formula	symmetry	case	functional	remark	result	experiment
CsBiCl6	No. 166	-	RPA@r²SCAN	-	E_form -1.05 eV/atom	-
InScSe2	No. 123	-	r²SCAN	-	density 5.597 g/cm3; average nearest-neighbor distance 2.858 angstrom; lattice parameter a 4.042 angstrom; lattice parameter c 5.771 angstrom; average distance from the Sc site to its 6 nearest neighbors 2.867 angstrom	-
ordered Sn0.75Ge0.25O2	No. 71	biaxial ε∥ = -0.8%, (001) plane	GGA-PBEsol	-	calculated band gap Eg 1.06 eV	-
GdY3Al4O12	No. 6	-	GGA-PBEsol	-	magnetization M 0.35 μB per atom	-
MgCuP	No. 129	-	HSE12	-	calculated band gap Eg 0.86 eV	-
C4OS5	No. 7	at p = 2 GPa	SOGGA11-X	-	calculated band gap Eg 3.84 eV	-
ErZrCo2	Fm-3m	-	PBEsol+U	doubtful: the run may have ended in a false, metastable or unconverged electronic or spin state	mean density of states in a window of roughly ±0.2 eV centred on EF 3.004 states/eV per atom; Fermi-surface average of vF 1.011 10⁵ m/s; spin polarization near the Fermi level -75.76 %; maximum spin magnetic moment on a single atom 2.815 Bohr magnetons	-
CuAl	No. 166	-	LDA	-	mean density of states in a window of roughly ±0.2 eV centred on EF 0.322 states/eV per atom; Fermi-surface average of vF 9.369 10⁵ m/s	-
Mg2NiCu3	R-3m	-	GGA-PBEsol	-	V/N 13.6 Å^3/atom	-
Be2Br3I	Cm	-	GLLB-SC	doubtful	orientationally averaged effective hole mass (harmonic average) 3.590 m₀	-
Ni2Cu3Pt3Al2	Pm	-	TM	-	magnetization M 0.12 μB per atom	-
Mg2AsBiO6	No. 146	-	GGA-PBEsol	-	elastic constant C13 86.79 GPa; elastic constant C33 204.5 GPa; elastic constant C44 65.61 GPa; Poisson's ratio from the Hill-averaged bulk and shear moduli 0.294; isotropic aggregate VP 6.065 km s⁻¹; polycrystalline shear wave velocity 3.273 km s⁻¹	-
Cu3AlTe4	I-42m	-	GGA-PBEsol	-	E_form -0.15 eV/atom	-
CrFe2Ru	No. 139	-	PBEsol+DMFT	-	highest long-lived on-site d-electron moment in the paramagnetic (PM) phase 0.654 Bohr magnetons; maximum instantaneous local moment of a d shell 2.059 Bohr magnetons; quasiparticle mass enhancement 1/Z 1.740	-
LaZn2In	Cmcm	-	PET-OMat-S (machine-learned potential)	-	B0 59 GPa	-
Mg5MnS6	No. 12	-	revTPSS	-	maximum spin magnetic moment on a single atom 4.316 Bohr magnetons	-
ordered MgYRh2Sn0.5Si1.5	No. 12	P-1 ordering, 46% unlike pairs	vdW-DF2	-	calculated band gap Eg 0.00 eV	-
Cu2SiSe3	No. 36	-	LDA	doubtful	orientationally averaged effective hole mass (harmonic average) 0.572 m₀	-
monosodium phosphate (NaH2PO4)	No. 43	-	MACE-MPA-0 (machine-learned potential)	-	E_form -1.96 eV/atom	NaH2PO4 (P21/c): formation enthalpy -1536.8 kJ/mol, or -1.991 eV/atom (298 K)
FrTlMnF5	No. 47	-	Hartree-Fock	-	polycrystalline shear wave velocity 1.314 km s⁻¹; Debye temperature from elastic constants 151.9 K	-
Mg5Hg3	Cmmm	-	MACE-MPA-0 (machine-learned potential)	-	B0 41 GPa	-
BaMg2P2O8	No. 147	biaxial ε∥ = -3%, (0001) plane	HSE06	-	strain perpendicular to the (0001) plane 3.105 %	-
SrSbAsO6	P-31m	-	evGW0@PBEsol	-	calculated direct band gap 5.592 eV	-
Sc6AlSn	No. 123	sheared by +1.5% between the [001] and [100] axes	MACE-MPA-0 (machine-learned potential)	-	elastic strain energy 0.810 meV/atom; tangential stress 0.767 GPa	-
Hf3ZrCN2	No. 160	+4.5% strain applied along the [11-20] axis	GGA-PBEsol	-	strain averaged over the two transverse directions -1.036 %	-
Sb2S2Se	Immm	-	GGA-PBEsol	-	E_form -0.21 eV/atom	-
Mn5HgSe3Te3	No. 156	-	GGA-PBEsol	-	V/N 28.1 Å^3/atom	-
MnFeSn	No. 62	-	r²SCAN	doubtful	E_form 0.05 eV/atom	-
Ba2La2O5	No. 123	-	SevenNet-0 (machine-learned potential)	-	E_form -2.94 eV/atom	-
RhCo2Ni	No. 25	biaxial ε∥ = +1.5%, (001) plane	LDA	-	magnetization M 1.13 μB per atom	-
CsGeSbI6	P312	-	revPBE0	-	calculated band gap Eg 3.76 eV	-
β-molybdenum monoboride	-	+1.6% strain applied along the [010] axis	r²SCAN	-	elastic strain energy 3.370 meV/atom; axial stress under uniaxial loading (tensile positive) 6.284 GPa	-